Simulation summary

3C-SiC (space group F-43m), I on C's site, charge +3, no free-carrier scattering, 1e20 defects/cm³ by PBEsol (partly with r²SCAN force constants) + T-matrix and Boltzmann transport (remark: the same calculation in r2SCAN missed its lab check on dopants that give free carriers; the defect's scattering is probably a little low; may not be converged in the phonon mesh; from a small supercell, whose images affect the defect strongly) → κ$_{ph}$ at T = 200 K 200 W/(m K), κ$_{ph}$ at T = 400 K 130 W/(m K), κ$_{ph}$ at T = 600 K 97.6 W/(m K)